Q: What does r2SCAN+rVV10 give for Y2IrSe5 in C2, monoclinic?
A: The computed energy gap is 0.00 eV.

Task: estimate the r2SCAN meta-GGA result for ScRu3Ge in P2/m.
Answer: magnetic moment per atom 0.00 μB/atom

Q: What does r2SCAN meta-GGA give for Fe3NiGe4 in R3?
A: The enthalpy of formation is 0.05 eV per atom.

Task: estimate the r2SCAN meta-GGA result for Sc3In3(NO3)2F16 in P-1.
Answer: volumetric mass density 3.42 g cm⁻³, formation energy ΔEcp relative to the most competing phases -1 meV atom⁻¹ and cohesive energy per atom 4.72 eV per atom